Task: estimate the r2SCAN+rVV10 result for C2TaZr2 (C2/c).
Answer: work of adhesion to the MgO(001) surface from r2SCAN with the rVV10 van der Waals correction 0.74 J/m², interfacial energy with MgO(001) (r2SCAN+rVV10) 2.77 J/m² and adhesion-to-cohesion ratio for contact with MgO(001) at the r²SCAN-rVV10 level 0.16

Task: estimate the r2SCAN result for S-doped Ni at 600 K.
Answer: free energy of solute segregation to grain boundaries -1.26 eV, grain boundary segregation energy for the lowest-energy site -1.67 eV and volume change per dissolved impurity atom 1.85 Å^3

Task: estimate the r2SCAN+rVV10 result for an Al(110)/In6WO12(11-20) stack, fit 3 (remark: this method failed a lab check: work of separation).
Answer: work of separation per unit area 2.01 J/m²

Task: estimate the r2SCAN+rVV10 with HSE06 band edges result for Im-3 IrP3(100) on P-43m Cu3TaS4(100).
Answer: ΔE_v (IrP3 relative to Cu3TaS4) 1.25 eV and ΔE_c (IrP3 relative to Cu3TaS4) -0.901 eV